{"formula": "Ta2PtTi3", "sg": "No. 166", "xc": "PET-OMat-S (machine-learned potential)", "elastic modulus C44 [GPa]": 87.74, "Poisson's ratio (Voigt–Reuss–Hill average)": 0.303, "longitudinal sound velocity v_l (polycrystalline) [km s⁻¹]": 4.639, "S-wave velocity of the polycrystalline material [km s⁻¹]": 2.467, "Debye temperature from elastic wave velocities [K]": 319.4}
{"formula": "CdMgO2", "sg": "P4/mmm", "xc": "TM", "volume [A^3/atom]": 11.7}
{"formula": "Ba2SeH2", "sg": "I4/mmm", "case": "+1% biaxial strain in the (100) plane", "xc": "DFT-r2SCAN", "remark": "without LO-TO splitting", "highest phonon wavenumber at q = 0 (without LO–TO splitting) [cm-1]": 843}
{"formula": "Sn3AsO4F3", "sg": "No. 146", "case": "in the Sn3PO4F3 lattice", "xc": "DD-r2SCANH", "theoretical E_g^dir [eV]": 5.656}
{"formula": "AgGeSiAsP2", "sg": "P1", "xc": "SevenNet-0 (machine-learned potential)", "remark": "doubtful: it relaxed to a cell whose proportions differ from the given one's by over 8%", "volume [A^3/atom]": 21.5}
{"formula": "AuCdGaTe3", "sg": "No. 1", "xc": "DFT-HSE06", "theoretical E_g [eV]": 0.24}
{"formula": "Ga3B4P7", "sg": "I-4m2", "xc": "AM05", "CBM effective mass [mₑ]": 0.34}
{"formula": "AuCoP", "sg": "No. 216", "xc": "DFT-PBEsol", "lowest Γ-point phonon frequency excluding acoustic modes (imaginary reported as negative) [cm-1]": 169.3}
{"formula": "Sr2ScAg3", "sg": "No. 123", "xc": "mBEEF", "theoretical E_g [eV]": 0.00}
{"formula": "BaRh3B2", "sg": "P6/mmm", "case": "+2% biaxial strain in the (0001) plane", "xc": "DFT-r2SCAN", "remark": "without LO-TO splitting", "highest phonon wavenumber at q = 0 (without LO–TO splitting) [cm-1]": 532}
{"formula": "AgCu2GaO4", "sg": "No. 121", "xc": "SevenNet-0 (machine-learned potential)", "elastic modulus C44 [GPa]": 23.22, "Poisson's ratio (Voigt–Reuss–Hill average)": 0.402, "longitudinal sound velocity v_l (polycrystalline) [km s⁻¹]": 4.375, "S-wave velocity of the polycrystalline material [km s⁻¹]": 1.774, "Debye temperature from elastic wave velocities [K]": 260.4}
{"formula": "LaMo2Si2C", "sg": "No. 123", "xc": "vdW-DF3-opt2", "average DOS within approximately ±0.2 eV of the Fermi level [states/eV per atom]": 0.497}
{"formula": "Re5Ga", "sg": "No. 65", "case": "-1.5% equibiaxial strain in (100)", "xc": "DFT-r2SCAN", "unit cell dimension a [Å]": 4.049, "b-axis lattice constant [Å]": 10.87, "cell parameter along the c axis [Å]": 3.946, "density [g/cc]": 19.14, "average distance from each atom to its closest neighbor [Å]": 2.659, "min. Re–1NN distance [Å]": 2.641}
{"formula": "NbZr3Ti2N6", "sg": "No. 164", "xc": "HSE12", "average DOS within approximately ±0.4 eV of the Fermi level [states/eV per atom]": 0.311}
{"formula": "B2NP", "sg": "No. 26", "xc": "DFT-r2SCAN", "lowest Γ-point phonon frequency excluding acoustic modes (imaginary reported as negative) [cm-1]": 260.8, "direction-averaged lattice contribution to the thermal conductivity at room temperature [W m-1 K-1]": 116.6, "average κ_L at room temperature (isotopically pure) [W m-1 K-1]": 125.9}
{"formula": "Sr2HfO3F2", "sg": "No. 129", "xc": "DFT-r2SCAN", "hole conductivity effective mass (directional harmonic mean) [mₑ]": 1.613}
{"formula": "LaHf2Cd3In6", "sg": "No. 12", "xc": "AM05", "average DOS within approximately ±0.4 eV of the Fermi level [states/eV per atom]": 0.404}
{"formula": "Al2CO", "sg": "P-4m2", "xc": "rSCAN", "theoretical E_g [eV]": 1.42}
{"formula": "KAlTe2", "sg": "C2", "xc": "DFT-PBEsol", "S-wave velocity of the polycrystalline material [km s⁻¹]": 0.925, "Debye temperature from elastic wave velocities [K]": 90.05}
{"formula": "CrSnO4", "sg": "No. 198", "case": "in the WSnO4 lattice", "xc": "DFT-HSE06", "theoretical E_g [eV]": 3.35}
{"formula": "Ba2BiTaO6", "sg": "No. 12", "case": "-1% axial strain in the [001] direction", "xc": "DFT-PBEsol", "static relative permittivity": 76.5}
{"formula": "Ti3S2Se4", "sg": "No. 164", "xc": "r2SCAN+rVV10", "density [g/cc]": 4.581, "average distance from each atom to its closest neighbor [Å]": 2.506, "unit cell dimension a [Å]": 3.494, "cell parameter along the c axis [Å]": 17.95, "average distance from the Ti site to its 6 nearest neighbors [Å]": 2.506}
{"formula": "TiP-type molybdenum monocarbide", "case": "at 4 gigapascals", "xc": "DFT-r2SCAN", "remark": "without LO-TO splitting", "highest phonon wavenumber at q = 0 (without LO–TO splitting) [cm-1]": 711}
{"formula": "MnP-type NiSi", "sg": "Pnma", "case": "+4.5% biaxial strain in the (001) plane, other dimensions held", "xc": "HSE12s", "remark": "doubtful: it relaxed to a cell whose proportions differ from the given one's by over 8%", "average DOS within approximately ±0.2 eV of the Fermi level [states/eV per atom]": 0.206, "strain-induced change in total energy [meV per atom]": 57.44, "average in-plane normal stress (+ tensile, − compressive) [GPa]": 15.57}
{"formula": "NbRhSi", "sg": "F-43m", "xc": "PET-OMAD-S (machine-learned potential)", "bulk modulus B [GPa]": 184}
{"formula": "AlB2N2P", "sg": "I-4m2", "case": "+3% uniaxial strain along [001]", "xc": "DFT-r2SCAN", "average strain perpendicular to the loading direction [%]": -0.716}
{"formula": "NaO2Cl", "sg": "No. 63", "xc": "DFT-r2SCAN", "density [g/cc]": 2.490, "average distance from each atom to its closest neighbor [Å]": 1.773, "unit cell dimension a [Å]": 5.672, "b-axis lattice constant [Å]": 6.448, "cell parameter along the c axis [Å]": 6.596, "average distance from the Na site to its 8 nearest neighbors [Å]": 2.822, "observed": "NaO2Cl (C2/c): density 2.5 g/cm³"}
{"formula": "OsCu5", "sg": "No. 65", "xc": "DFT-HSE06", "modulus of rigidity (Hill average) [GPa]": 56.42, "modulus of elasticity (Hill average) [GPa]": 151.9, "Poisson's ratio (Voigt–Reuss–Hill average)": 0.346, "longitudinal sound velocity v_l (polycrystalline) [km s⁻¹]": 4.580, "S-wave velocity of the polycrystalline material [km s⁻¹]": 2.220, "Debye temperature from elastic wave velocities [K]": 321.9}
{"formula": "BeCd3Se2Te2", "sg": "Pmm2", "case": "on the lattice of BeMg3Se2Te2", "xc": "vdW-DF3-opt2", "theoretical E_g^dir [eV]": 0.659}
{"formula": "Cu3TaS3Te", "sg": "No. 160", "case": "+2.25% shear, axes [0001] and [1-100]", "xc": "DFT-HSE06", "theoretical E_g [eV]": 2.44}
{"formula": "In2Al5As6Sb", "sg": "R3m", "case": "-2.25% biaxial strain in the (0001) plane", "xc": "DFT-PBEsol", "lowest Γ-point phonon frequency excluding acoustic modes (imaginary reported as negative) [cm-1]": 23.25}
{"formula": "SrCu2O4", "sg": "No. 88", "xc": "DFT-r2SCAN", "remark": "without LO-TO splitting", "highest phonon wavenumber at q = 0 (without LO–TO splitting) [cm-1]": 678}